DFT results

Formula; Space group; Functional; Mean Hf-site bond distance (CN = 7) [angstrom]
Hf2Nb3Te4; Cm; PBEsol; 2.886